With PET-OMat-S (machine-learned potential), we obtain for MnHfF6 [Fm-3m] a volume per atom of 17.8 Å³/atom.
Calculations on MgZnHg2SeTe3 [Pmm2] with MACE-MPA-0 (machine-learned potential) yield a volume per atom of 32.9 Å³/atom.
Calculations on beta-HfMo2O8 with r2SCAN+SOC yield a volume per atom of 12.9 Å³/atom.
Calculations on ordered Cs0.5Rb0.5S [Imm2] with HSE06 hybrid DFT yield a volume per atom of 40.8 Å³/atom.
With HSE06 hybrid DFT, we obtain for Sc4TiVNi6 [C2/m] (under an applied pressure of 15 GPa) a volume per atom of 13.4 Å³/atom.
Calculations on HfTi3Si2C6 [P3m1] with MACE-MPA-0 (machine-learned potential) yield a volume per atom of 12.7 Å³/atom.
Calculations on Hf3CO2 [Immm] (+2% biaxial strain in the (001) plane) with r2SCAN meta-GGA yield a volume per atom of 12.3 Å³/atom.
With r2SCAN meta-GGA, we obtain for InGa4AlP6 [P3m1] a volume per atom of 21.2 Å³/atom.
With DFT-LDA, we obtain for Ba2IrCu [R3m] a volume per atom of 32.0 Å³/atom.
With PET-OMat-S (machine-learned potential), we obtain for WTi3Si4 [Pmm2] a volume per atom of 14.9 Å³/atom.
Calculations on SnSTe [I212121] with r2SCAN+D3(BJ)+SOC yield a volume per atom of 33.6 Å³/atom.
With HSE06 hybrid DFT, we obtain for CaCo2Si2 [I4/mmm] (+2.4% (001) biaxial strain) a volume per atom of 15.1 Å³/atom.